Compound	Case	Functional	Remark	Core-level Ti 2p3/2 binding-energy shift (relative to the substrate's own line) [eV]	Initial-state part of the Ti 2p3/2 shift (relative to the substrate's own line) [eV]	Final-state (screening) part of the Ti 2p3/2 shift (relative to the substrate's own line) [eV]
pristine TiN (100) facet	surface Ti atom (bonded to 5 N, and to O of the adsorbate; 0.1 Å below the adsorbate-free surface's top heavy atom; one of 3 alike) beside intact adsorbed Si(nPr)(OMe)3, at a coverage of 0.56/nm²	r²SCAN ΔSCF on r²SCAN+rVV10 geometries	its lab check passed, but had no case like this	0.18	0.27	-0.09
bare (001) surface of C54-TiSi2	surface Ti atom (bonded to 8 Si, and to P of the adsorbate; 0.1 Å below the adsorbate-free surface's top heavy atom) beside intact adsorbed PCl3, at a coverage of 0.64/nm²	r²SCAN ΔSCF on r²SCAN+rVV10 geometries	its lab check passed, but had no case like this; the thin slab distorts; the surface is metastable, as it has a lower form; at best metastable, as a reacted form is lower	0.05	0.26	-0.21